r2SCAN gives In3Ga2AsNSb3 (space group P1) a mixing enthalpy with respect to C2 In₃Ga₂N₂Sb₃ and C2 In₃Ga₂As₂Sb₃ of 2.198 meV atom⁻¹.
HSEsol predicts that the (11-20) surface of SrAlSiH (space group P3m1) (4.2 Å film) (remark: doubtful: it includes the strain energy of another functional's geometry) has a surface formation energy of 1.02 J/m².
rMS-RPBEl predicts that Ga substituting for Pt (next to 4 Mo and 8 W) in W3Mo3Pt2 (space group P4mm) (1 in 8) has a DOS near E_F (about ±0.4 eV) of 0.724 states/eV per atom.
r2SCAN predicts that Sn_Al in Ni₂AlO₄ (space group No. 141) (substituted fraction x = 1/4) has a DOS near E_F (about ±0.4 eV) of 0.433 states/eV per atom, a DOS spin polarization near E_F of 76.02 %, a net spin magnetic moment per cell of 13 μ_B and a maximum local spin moment of 1.466 μ_B.
HSE06+D3(BJ) predicts that Cu₂Sb₂SeSTe₂ (space group No. 10) has a theoretical energy gap of 0.86 eV.
optPBE-vdW gives Fe₂Al₃Si (space group No. 227) an E_f of -0.38 eV atom⁻¹.
BLYP gives a (110) slab of disilicon carbide (Si₂C) (space group No. 141) (5.7 Å thick film) an electron work function of 4.76 eV.
LDA gives a neutral Rb vacancy in RbFeSe2 (space group C2/c) (32-atom cell) (remark: doubtful) a net spin magnetic moment per cell of 0.421 μ_B and a maximum local spin moment of 3.163 μ_B.
PBEsol predicts that cadmium selenate (CdSeO₄) (space group No. 31) has an E_f of -0.90 eV atom⁻¹. When CdSeO4 (phase not stated) is measured, the formation enthalpy is -633 kJ/mol (single crystal, 298 K).
BLYP predicts that a (101̄0) slab of CdCo₂F₆ (space group No. 162) (13.4 Å thick film) has a maximum local spin moment of 2.662 μ_B.
WC gives AlGaS2Te (space group Cm) a DOS near E_F (about ±0.4 eV) of 0.141 states/eV per atom.
HSE06 gives AcOH (space group No. 166) a theoretical lowest direct bandgap of 4.866 eV.